DFT results

Task: estimate the HSE06 result for a defect pair of nitrogen replacing oxygen and yttrium replacing zirconium in monoclinic ZrO2 (P2_1/c, no. 14) (charge -1, spin 1/2, on the O site with 4 Zr at a mean 2.21 Å, about C1 symmetry, nucleus: O with 4 Zr at 2.14 to 2.34 Å, 2.62 Å from the atom with the most spin) (remark: this charge is never the stable one).
Answer: p-orbital spin population in the atom's PAW sphere 0.025 electrons

Task: estimate the HSE06 result for platinum replacing aluminum in alpha-Al2O3 (R-3c, no. 167) (charge -2, spin 1/2, about C1 symmetry, nucleus: O with 3 Al at 1.78 to 1.88 Å, 2.54 Å from the atom with the most spin) (remark: this charge is never the stable one).
Answer: p-orbital spin population in the atom's PAW sphere 0.034 electrons

Task: estimate the HSE06 result for a defect pair of hafnium replacing gallium and magnesium replacing gallium in beta-Ga2O3 (charge +1, spin 1/2, on the Ga site with 6 O at a mean 2.00 Å and the Ga site with 6 O at a mean 2.00 Å, about C1 symmetry, nucleus: O with 2 Ga at 1.92 to 2.09 Å and 1 Mg at 2.12 Å, with the most spin).
Answer: p-orbital spin population in the atom's PAW sphere 0.694 electrons